Simulation summary

TiMo3CN3 (P3m1); r²SCAN+SOC; E_f -0.72 eV atom⁻¹
LuScTi4Co6 (I4/mmm); r²SCAN; E_f -0.39 eV atom⁻¹
Pb4Sn2SeTe5 (P3m1); mBEEF; E_f -0.37 eV atom⁻¹
Ag2TeI6 (P-31m); vdW-DF3-opt1; E_f -0.47 eV atom⁻¹
RuPtCuAl3 (Amm2); BEEF-vdW; E_f -0.52 eV atom⁻¹
Cd2Pb2STe3 (P3m1); PET-MAD-S 1.6 (machine-learned potential); E_f -0.48 eV atom⁻¹
TiRuNi2 (P4/mmm); HSE; E_f -0.34 eV atom⁻¹
Ga5PAsSb3 (R3m); r²SCAN; E_f -0.27 eV atom⁻¹
CaAu2Si (R-3m); optB86b-vdW; E_f -0.45 eV atom⁻¹
BeAg2PbTe4 (I-42m); GGA-PBEsol; E_f -0.08 eV atom⁻¹
Cs2YScS4 (P-3m1); GGA-PBEsol; E_f -1.84 eV atom⁻¹
Hg5S4Se (Imm2); PET-OMat-S (machine-learned potential); E_f -0.13 eV atom⁻¹